At the PBE level, Mg2Al5 [I4/mmm] shows a mean atomic volume of 18 Å³/atom.
According to r2SCAN, TaNbC2 [Imm2] has a N(E) within ~0.2 eV of EF of 0.790 states/eV per atom and a mean Fermi velocity ⟨vF⟩ of 3.232 10⁵ m/s.
At the PBEsol level, HfVN2 [P-6] shows a mean atomic volume of 11 Å³/atom.
At the MACE-MPA-0+D3(BJ) (machine-learned potential) level, defect chalcopyrite mercury gallium telluride shows a mean atomic volume of 32 Å³/atom.
At the PBE level, BiVS4 [P-6m2] (nonmagnetic calculation) (remark: doubtful: it includes the strain energy of another functional's geometry) shows a ΔE with respect to the FM-initialized state of 88.76 meV per V atom.
At the PBEsol level, WC-type tantalum nitride (+2.4% equibiaxial strain in (0001)) shows a density of states at the Fermi level of 0.036 states/eV per atom, a strain energy of 30.07 meV per atom and a ⟨σ∥⟩ (tension positive) of 18.09 GPa.
According to PET-MAD-S 1.6 (machine-learned potential), GaAlBN3 [P3m1] (at 6 GPa) has a mean atomic volume of 9 Å³/atom.
According to PBEsol, TiAlO3 [P6_3/mmc] has a density ρ of 3.988 g/cc, an average nearest-neighbor distance of 1.945 Å, a lattice parameter a of 3.150 Å, a lattice constant c of 11.90 Å and a minimum nearest-neighbour distance for Al of 2.030 Å.
According to PBE, LaSb2As3 [P-6m2] (-0.75% equibiaxial strain in (10-10)) has a N(E) within ~0.2 eV of EF of 0.338 states/eV per atom, a strain energy of 0.882 meV per atom and a ⟨σ∥⟩ (tension positive) of -0.657 GPa.
According to PBEsol, layered Li2MnO3 [C2/m] (under uniaxial strain of +1.5% in the [100] direction) (remark: not the ground state) has a longest center-to-vertex distance in the O coordination polyhedron of 2.177 Å and a mean lateral strain ε_lat of -0.276 %.
According to PBEsol, Si3CGe2 [P3m1] (+1% biaxial strain in the (0001) plane) has a mean atomic volume of 18 Å³/atom.
According to PBE, TiSi [Cmmm] (-2% uniaxial strain along [001]) has a N(E) within ~0.2 eV of EF of 0.547 states/eV per atom.